Task: estimate the r²SCAN+rVV10 result for the etch step *ZnF + *O + HF(g) + HF(g) → *ZnF-F + *O-H + HF(g), where F is shared with Zn and Zn (HF splitting its H-F bond over ZnF and O, with a second HF as the proton's relay) on wurtzite ZnO(10-10) fluorinated to 11.9 F nm⁻² (initial-state d(Zn–O) = 1.88, 1.93, 1.99 Å, d(Zn–F) = 2.05 Å, 1.34 nm² surface cell) (remark: the surface is metastable, as it has a lower form).
Answer: zero-point correction to the co-adsorption energy of both molecules before reaction 0.16 eV and zero-point correction to the reaction energy (from the separated reactants to the separated products) 0.10 eV

Q: What does r²SCAN+rVV10 give for the etch step (*N)3Si(NH2) + HF(g) + HF(g) → (*N)2SiF(NH2) + *NH + HF(g) (HF breaking the Si-N back bond, with a second HF as the proton's relay) on amorphous Si3N4 with 4.3 NH2 and 4.3 NH per nm² (at one SiN₄ unit with initial-state Si–N distances of 1.73, 1.73, 1.79 and 1.79 Å, lateral cell area 1.16 nm²) (remark: a proton is already shared or passed in the adsorbed state; one patch of a glass that a learned potential made; one site of one small amorphous model; the surface is metastable, as it has a lower form)?
A: The zero-point correction to the co-adsorption energy of both molecules before reaction is 0.19 eV.